| Compound | Case | Method | Remark | ¹¹⁵In NMR quadrupolar coupling parameter C_Q [MHz] | Asymmetry ηQ of the quadrupole coupling tensor |
|---|---|---|---|---|---|
| amorphous InGaZnO4 (cooled at 3 K/ps) | In atom (with a share of the trapped electrons; neighbours O at 2.06, 2.20, 2.27 and 2.54 Å; nearest metal In at 2.88 Å; 1.86 Å from the defect) at an O vacancy (charge 0; the missing O was bonded to 3 In; nearest metals In at 1.9 Å, In at 2.0 Å, In at 2.1 Å, Zn at 2.9 Å and Ga at 3.4 Å) | HSE06 on r²SCAN geometries | such values missed their lab check, which had only other elements; a learned potential made the glass; the sign means little, as η is near 1 | 320 | 0.93 |